Calculated properties

Task: estimate the MACE-MPA-0 (machine-learned potential) result for ZrCu4S4 (space group I-42m, tetragonal) (+0.8% (110) biaxial strain).
Answer: average volume per atom 18.9 Å³ per atom

Q: What does r2SCAN meta-GGA give for NiRh2MgC (space group P4/mmm, tetragonal) (-0.8% (110) biaxial strain)?
A: The density of states N(E) averaged over approximately EF ± 0.2 eV is 0.241 states/eV per atom, the strain energy Es is 1.756 meV per atom and the mean in-plane stress σ∥ (positive = tensile) is -2.899 GPa.

Q: What does r2SCAN meta-GGA give for NiSi2 (space group Fm-3m) (+1.2% biaxial strain in the (111) plane)?
A: The resistivity–mean free path product in the basal plane is 13.34 10⁻¹⁶ Ω m², the out-of-plane (c-axis) ρλ product is 14.39 10⁻¹⁶ Ω m², the strain energy Es is 3.841 meV per atom and the mean in-plane stress σ∥ (positive = tensile) is 3.719 GPa.

Q: What does rVV10 give for In2Sn2STe4 (space group P-3m1, trigonal)?
A: The average volume per atom is 31.4 Å³ per atom.

Q: What does HSE06 hybrid DFT give for YLaK2O4 (space group P2/m, monoclinic)?
A: The calculated band gap is 5.08 eV.

Task: estimate the PET-OMat-S (machine-learned potential) result for WNb2 (space group I4/mmm, tetragonal).
Answer: heat of formation -0.01 eV/atom

Task: estimate the HISS result for InGaAl2Sb4 (space group P3m1).
Answer: calculated band gap 0.83 eV

Q: What does DFT (PBEsol) give for SrMg2InAl (space group I4mm)?
A: The electron-phonon resistivity at 300 K is 17.7 μΩ cm.